## OH* on Mo(110), lateral cell area: 1.12 nm²
RPBE//rev-vdW-DF2 results
mean formation energy per adsorbate at 0.9 per nm², against H2O(g) and H2(g): -0.88 eV
mean formation energy per adsorbate at 2.7 per nm², against H2O(g) and H2(g): -0.89 eV
mean formation energy per adsorbate at 5.3 per nm², against H2O(g) and H2(g): -0.83 eV
mean formation energy per adsorbate at 8.0 per nm², against H2O(g) and H2(g): -0.83 eV
mean formation energy per adsorbate at 10.7 per nm², against H2O(g) and H2(g): -0.81 eV
mean formation energy per adsorbate at 14.3 per nm², against H2O(g) and H2(g): -0.66 eV

## gas-phase dissociative ionization e⁻ + HfCl4(PMe3) → HfCl3(PMe3) + Cl⁺ + 2 e⁻
r2SCAN-D4//ωB97X-D3(BJ) results
remark: not checked against measurements
thermochemical threshold E_th(0 K): 18.08 eV

## amorphous SiO2 with 4.1 OH per nm², reaction O-H* + Ru(acac)2(CO)2 → O-Ru(acac)(CO)2* + Hacac (Ru(acac)2(CO)2 = bis(acetylacetonato)dicarbonylruthenium) at a full inhibitor layer of bis(dimethylamino)dimethylsilane (bound by SiMe2(NMe2)2 + H* → SiC4H12N* + C2H7N; 2.1 per nm²), 1.45 nm² cell, gas at 10 Pa
transition-state theory on rev-vdW-DF2//r2SCAN+rVV10 results
remark: not checked against measurements; a structure isn't fully relaxed; from a constrained structure, not a true saddle; one patch of a glass that a learned potential made; the slab has a lower form; the top may be a constrained point on the way into the layer; with estimated vibrations
log10 of the surface reaction rate constant relative to the adsorbed state, k in s⁻¹, T = 250 °C: -13.8

## vacant O site in amorphous InGaZnO4, realization no. 8 of the 168-atom cell
HISS + transition-state theory with r2SCAN prefactors results
remark: a learned potential made the glass; not checked against measurements; corrected for the glass's own relaxation; a lower path may be missing
activation energy for defect diffusion (charge +2, 100–400 °C): 1.76 eV
log₁₀(D₀ / cm² s⁻¹) for charge state +2, 100–400 °C: -0.8

## H-terminated Si(100)-(2×1), one H per dimer atom, etch step (*Si)SiF3 + F(g) → *Si• + SiF4(g) (F• breaking the last Si-Si back bond; once the site has reacted with 2 HF), A = 1.18 nm² per surface cell
RPBE//r2SCAN+rVV10 results
remark: not checked against measurements
ΔE (separated reactants → separated products): -4.67 eV

## amorphous Al2O3 with 7.2 OH per nm², MoO2Cl2 adsorbed on a full inhibitor layer of butylphosphonic acid (bound by BuPO3H2 + OH* → PC4H10O3* + H2O; 5.4 per nm²), 1.11 nm² cell
optB88-vdW//r2SCAN+rVV10 results
remark: not checked against measurements; one patch of a glass that a learned potential made; the reference layer relaxed to a lower form; the slab has a lower form
non-dissociative adsorption energy (negative if bound): -0.56 eV

## CH2CH2CHCHCH ring adsorbed on Co/Si-terminated CoSi(100)
r2SCAN+rVV10//rev-vdW-DF2 results
remark: the same calculation in rev-vdW-DF2 missed its lab check; the slab's lower magnetic state isn't used
formation energy relative to CH4(g) and H2(g): 4.31 eV

## CH3NCCH2(ads) on CoSi2(111) with Si termination
RPBE//rev-vdW-DF2 results
remark: the same calculation in rev-vdW-DF2 missed its lab check
adsorption energy ΔE_ads (exothermic negative): -1.36 eV
formation energy relative to CH4(g), NH3(g) and H2(g): 4.01 eV

## layered-hexagonal ZnO with zero layer buckling imposed, at the equilibrium lattice parameters
r2SCAN+rVV10 results
lattice parameter a: 3.412 angstrom
cell length c: 4.447 angstrom

## polar orthorhombic (Pca21) ZrO2 with Ti on 12.5% of the cation sites, stress-free, one quasi-random Zr28Ti4O64 cell, uniform polarization reversal with the polar and spacer layers swapping roles
PBEsol results
remark: the same calculation in r2SCAN+rVV10 missed its lab check; another path to the same state is lower; real films switch at far lower fields
forward intrinsic coercive field (maximum-slope estimate from the switching path): 9.5 MV/cm
ideal coercive field from the steepest point of the switching energy profile, backward: 11.1 MV/cm

## Cu(111) (clean surface), C atom (in C5MoO5; bonded to O and Mo, and to Cu of the surface; one of 2 alike) of the adsorbed product of the step Mo(CO)6 → Mo(CO)5* + CO*, coverage 1.14 × 10¹⁴ cm⁻²
r2SCAN+rVV10 results
remark: the product may have lower forms
C-O bond distance: 1.15 angstrom
C-Mo bond distance: 2.06 angstrom
bond length between adsorbate C and surface Cu: 2.45 angstrom
vertical offset Δz from the highest non-H atom of the pre-adsorption surface: 2.6 angstrom

## BaPb6Rh3 (Cmcm, orthorhombic), crystal structure from r2SCAN, cell edges c, a, b in order of increasing length
r2SCAN with spin–orbit coupling results
specific Sharvin conductance, (111) plane: 0.359 ×10¹⁵ S/m²

## a-In-Zn-O (cation ratio In:Zn = 1:1), metal with a share of the trapped electrons at an O vacancy (charge 0)
LAK ΔSCF on r2SCAN geometries results
remark: not checked against measurements; a learned potential made the glass; some sites may ionize in a larger cell; some sites aren't minima in HSE06; some sites include a lasting rearrangement of the glass
mean In 3d core-level binding-energy shift over 15 In sites (relative to the In mean in the defect-free film): -0.16 eV
In 3d XPS binding-energy shift from the element's average in the defect-free film (lowest of 15 sites occupied by In): -0.70 eV
highest indium 3d binding-energy shift among the 15 sites occupied by indium, with that element's mean in the defect-free film taken as zero: 0.20 eV
1-standard-deviation spread of the In 3d XPS chemical shift over the 15 sites at which that atom is indium: 0.21 eV
In 3d core-level shift (CLS) averaged over the 5 sites with 3 O as bonded neighbours and referenced to the mean In binding energy in the defect-free film: -0.11 eV
In 3d core-level shift (CLS) averaged over the 6 sites with 4 O as bonded neighbours and referenced to the mean In binding energy in the defect-free film: -0.18 eV

## LiMgPdSb (F-43m, cubic), structure optimized with r2SCAN
r2SCAN with spin–orbit coupling results
remark: the lattice has imaginary phonons at 295 K in one or more functionals
ρλ at constant λ: 70.9 ×10⁻¹⁶ Ω m²

## reaction Mo((CH3)3CN)* → Mo(CH3C(CH2)(CH3)N)* + H* on Si-terminated Mo3Si(110)
harmonic transition-state theory on optB88-vdW//rev-vdW-DF2 results
remark: the same calculation in rev-vdW-DF2 missed its lab check on barriers; the barrier may be too low, as DFT didn't follow the whole path
log10 k_fwd (s⁻¹) at 200 °C: 4.8
log10 k_fwd (s⁻¹) at 300 °C: 6.2
log10 k_fwd (s⁻¹) at 400 °C: 7.2
log10 of the reverse rate constant in s⁻¹ at 300 °C, per site at unit coverages: 12.0

## zirconium disilicide (ZrSi2) (Cmcm, orthorhombic), (021) face, outer planes as cut: Zr/Si/Si/Si at depths of 0.0/0.7/1.0/2.0 Å, axes: 3.7 × 14.8 × 3.7 Å
optB88-vdW//rev-vdW-DF2 results
remark: not checked against measurements
work function φ: 3.65 eV
experiment: ZrSi2 (Cmcm): work function 3.95 eV